* the gas-phase ion-pair formation e⁻ + Nb(vinyl)Cl4 → Nb(vinyl)Cl3⁺ (rearranged) + Cl⁻ + e⁻: CCSD(T)//ωB97X-D3(BJ) (remark: not checked against measurements; some of this molecule's thresholds have a large triples correction) thermochemical threshold at 0 K 6.90 eV
* am-InGaZnO4, O atom (bonded to 2 In and 1 Ga; 2.97 Å from the defect) at an O vacancy holding one H (charge -1; as H on metal; the missing O was bonded to 1 In and 2 Ga; nearest metals Ga at 1.7 Å, Ga at 1.8 Å, In at 2.4 Å, Zn at 2.8 Å and Zn at 3.2 Å): HSE06 on r2SCAN geometries (remark: such values missed their lab check; a learned potential made the glass; metals trap two of the electrons, and in HSE06 such forms are almost never as stable as charge +1) ¹⁷O QCC (C_Q) 4.63 MHz